Computed values

Sn8PbSi (space group I-4, no. 82)
functional: GGA-PBEsol
energy of formation: 0.08 eV per atom

PtNiSi2 (space group P4mm)
functional: HSE
remark: doubtful: it includes the strain energy of another functional's geometry
energy of formation: -0.57 eV per atom

In3Sn (space group Pm-3m, no. 221)
functional: WC
energy of formation: 0.00 eV per atom

Ti3NbC2 (space group R-3m, no. 166)
functional: LDA
energy of formation: -0.68 eV per atom

KLuO2 (space group R3m, no. 160)
functional: GGA-PBEsol
energy of formation: -2.80 eV per atom

KRbNaInF6 (space group F-43m, no. 216)
functional: GGA-PBEsol
energy of formation: -2.75 eV per atom

SrMgGaGe2 (space group I-4m2, no. 119)
functional: HSE
energy of formation: -0.40 eV per atom

CsAgH3 (space group I4/mmm, no. 139)
functional: BEEF-vdW
energy of formation: 0.04 eV per atom